{"formula": "orthorhombic Sn₃RhMn₂", "sg": "#65", "xc": "phonons alone in PBEsol, with the spins held in order, at 300 K", "phonon-limited electron MFP at room temperature [nm]": 4.5, "phonon-limited electrical resistivity at room temperature [μΩ-cm]": 53.51}
{"formula": "trigonal MnLaSbO₆", "sg": "#163", "case": "temperature: 300", "xc": "Boltzmann equation in r2SCAN", "mean relative phonon linewidth at room temperature (BTE, r2SCAN) [%]": 1.03, "wave-like tunneling fraction of the lattice thermal conductivity at room temperature from the Boltzmann transport equation with r2SCAN [%]": 4.26}
{"formula": "tetragonal HgMgSi₂As₄", "sg": "#82", "xc": "HSE", "computed E_g^dir [eV]": 1.49}
{"formula": "monoclinic wolframite NbScO₄", "case": "temperature: 300", "xc": "HSE", "lattice part of the thermal conductivity parallel to c at room temperature (Boltzmann transport theory, HSE06 hybrid DFT) [W m⁻¹ K⁻¹]": 10.82}
{"formula": "monoclinic CuErLi₂Br₆", "sg": "#5", "xc": "GGA-PBEsol", "compression modulus [GPa]": 12}
{"formula": "rhombohedral PbHgRh₃S₂", "sg": "#166", "case": "gap: HSE06", "xc": "Meep, on r2SCAN", "mask-induced best-focus difference between two pitches [nm]": 7.3, "dense-line contrast of the mask [%]": 96.7}
{"formula": "orthorhombic Ta₂CaO₆", "xc": "r2SCANh", "total magnetic moment per atom [Bohr magnetons per atom]": 0.00}
{"formula": "Sc3V2Si3", "sg": "P63/mcm", "xc": "r²SCAN", "mean atomic volume [Å³/atom]": 16.6}
{"formula": "monoclinic Ta₃ZrLaO₁₁", "sg": "#5", "xc": "r²SCAN", "enthalpy of formation [eV per atom]": -3.40}
{"formula": "tetragonal SnMgCu₂S₄", "sg": "#111", "xc": "r²SCAN", "theoretical density [g/cm^3]": 4.02, "signed distance to the hull of all other phases (positive above) [meV/atom]": 23, "cohesive energy per atom [eV per atom]": 3.80}
{"formula": "monoclinic Zr₆C₂N", "sg": "#12", "case": "(131) slab", "xc": "r²SCAN", "surface formation energy [J m-2]": 1.71}
{"formula": "rhombohedral VTiN₂", "sg": "#166", "xc": "r2SCAN, with independent particles", "optical constant k of the film at 193 nm": 1.91, "optical constant n of the film at a wavelength of 193 nm": 2.27, "film thickness required to reach an optical density of 3 at 193 nm [nm]": 54}
{"formula": "Hf3ZrO", "sg": "P-1", "case": "(11-1) surface", "xc": "r²SCAN", "surface formation energy [J m-2]": 2.13}
{"formula": "tetragonal Al₅Fe", "sg": "#140", "xc": "Meep, on r2SCAN", "wire-grid polarisation extinction ratio for 193 nm light [dB]": 11.7, "wire-grid transmission for the passed polarisation at 193 nm [%]": 31}
{"formula": "orthorhombic TaMg₂N₃", "sg": "#36", "xc": "r2SCAN+rVV10", "compression modulus [GPa]": 131}
{"formula": "Sm-type Tb", "case": "(10-11) slab", "xc": "r2SCAN+rVV10", "work function Φ [eV]": 3.40, "expt.": "Tb (P63/mmc): work function = 3.15 eV (polycrystal)"}